Within HSE06 on r2SCAN geometries, an O atom (bonded to 2 In and 1 Ga at 1.81 to 2.12 Å) in a-InGaZnO (In:Ga:Zn = 1:1:2) (pristine, quenched model 8) (remark: such values missed their lab check; a learned potential made the glass) is found to have a quadrupole coupling C_Q of ¹⁷O of 5.26 MHz.
Within RPBE, a single Cu adatom on Ti(0001) with both in-plane lattice constants reduced by 3% (remark: the same calculation in r2SCAN+rVV10 missed its lab check on metal adatoms; the clean slab's structure differs between functionals) is found to have an adsorption energy from the free atom (negative if bound) of -3.086 eV.
Within r2SCAN+rVV10, the band of the wag of CH2 bonded to C and Ru (mixed with the bend of OH bonded to Si; the lower in wavenumber of 2 such; one mode per cell) at the reacting site after the step O-H* + Ru(EtCp)(dmpd) → O-Ru(dmpd)* + EtCpH (dmpd = 2,4-dimethylpentadienyl) on (101)-oriented alpha-cristobalite SiO2 with 4.9 Q3 Si-OH surface sites per nm² (1.6 nm² surface cell) (remark: the product may have lower forms) is found to have a share of the named motion in the band of 55 %.
Within r2SCAN on r2SCAN+rVV10 geometries, a surface Ta atom (bonded to H and 10 Ta, and to 2 Si of the adsorbate; 0.1 Å above the adsorbate-free surface's top heavy atom) beside reacted trisilylamine (split into H3NSi3 (on Ta) and 6 × H (on Ta)) on bare Ta(110) (coverage 0.81 per nm²) (remark: other products may be lower) is found to have a Bader charge of Ta (ground state) of 0.32 e and a Bader charge of Ta (with the core hole, counting its charge) of -0.43 e.